## Ru(0001), with a quarter layer of O in hcp hollows (2×2) versus amorphous HfO2 with 6.7 OH per nm², initial uptake of tetrakis(tert-butoxo)hafnium with no inhibitor, precursor at 10 Pa
transition-state theory on optB88-vdW//r²SCAN+rVV10 (no better than guessing on published processes) results
remark: r2SCAN+rVV10 missed its lab check on sticking probabilities; first steps on ideal surfaces, not a film's selectivity; one patch of a glass that a learned potential made; this approach missed its lab check on selectivity; uptake on O-covered Ru may be too high
decimal logarithm of the uptake-rate ratio O-covered Ru : HfO2 at 150 °C: 0.0
decimal logarithm of the uptake-rate ratio O-covered Ru : HfO2 at 250 °C: 0.0
decimal logarithm of the uptake-rate ratio O-covered Ru : HfO2 at 350 °C: -0.6